{"formula": "V4MnAl", "sg": "C2/m, monoclinic", "xc": "DFT (r2SCAN)", "E_form [eV per atom]": -0.14}